Computed values

crystal  space group  system  theory  density of states within about 0.2 eV of the Fermi energy [states/eV per atom]
ZrAu2Al  Fm-3m  (110) surface, 7.0 Å film  DFT-PBEsol  0.734